{"compound": "Al₅Pd₂Ba", "space_group": "Immm", "method": "r2SCAN", "density of states within about 0.2 eV of the Fermi level [states/eV per atom]": 0.310}
{"compound": "Al₃RuNi", "space_group": "Cmcm", "method": "r2SCAN", "density of states within about 0.4 eV of the Fermi level [states/eV per atom]": 0.481, "energy relative to the Cmmm order [meV/atom]": 20.82}
{"compound": "Li₄K₂SbAs", "space_group": "Pmm2", "method": "PBEsol", "onset of strong absorption (10 per μm) [eV]": 2.103, "reflectance at 589 nm [%]": 32.38, "refractive index at 589 nm": 3.574, "extinction coefficient at 589 nm": 0.471, "refractive index at 193 nm": 0.831, "extinction coefficient at 193 nm": 1.447}
{"compound": "Ni₅IrTaTi", "space_group": "Pmm2", "method": "PBEsol", "lowest optical phonon at the zone centre (negative if imaginary) [cm⁻¹]": 120.9}